DFT results

scheelite-type yttrium vanadate by DFT (r2SCAN) -> elastic stiffness coefficient c$_{44}$ 61.10 GPa, polycrystalline Poisson's ratio ν (Hill average) 0.319, polycrystalline P-wave velocity 7.106 km/s, shear sound speed (polycrystalline) 3.664 km/s, Debye temperature from elastic constants 536.1 K; vs observed: YVO4 (I41/amd): Poisson's ratio 0.33 (single crystal, Nd-doped)